Computed values

β-In2S3, at T = 600 K by DFT (r2SCAN) -> frequency at which the normalised accumulated lattice thermal conductivity reaches 50% 27 cm^-1, frequency at which the normalised accumulated lattice thermal conductivity reaches 90% 81 cm^-1